Calculated properties

Crystal & Case & Theory & Remark & Result \\
\hline
α-quartz silica & Fe dopant on a Si site (Fe_Si), charge +1, spin 3/2, about C2 symmetry, nucleus: Fe with 4 O at 1.69 Å, part of the defect and with the most spin & PBEsol on HSE06 geometries & - & atomic spin population (Voronoi partitioning) 2.202 electrons \\
beta-gallium oxide & Zn dopant on a Ga site (Zn_Ga), Ga tetrahedral site, q = -1, defect density 1e20 cm⁻³, without phonon–carrier scattering & HSE06 (partly with r2SCAN force constants) + T-matrix and Boltzmann transport & the same calculation in r2SCAN missed its lab check on dopants that give free carriers; the defect's scattering is probably a little low; the longest shear waves are probably too slow & ⟨τ_ph-def⁻¹⟩ at 1 THz 0.084 ns⁻¹ \\